First-principles data

* In3Pt4Sc in I4/mmm, #139: r²SCAN bulk modulus B 158 GPa
* Al9Fe2Sr in P6/mmm, #191: r²SCAN bulk modulus B 81 GPa